[r2SCAN+rVV10] Ta(NtBu)(NEt2)3 adsorbed on bare Pt(111), undissociated, 0.60 molecules/nm²: shortest bond from adsorbate Ta to surface Pt = 2.77 Å, shortest bond from adsorbate N to surface Pt = 2.10 Å, largest change in Ta-N bond length on adsorption = 0.353 Å, largest change in C-N bond length on adsorption = 0.028 Å, largest change in C-H bond length on adsorption = 0.015 Å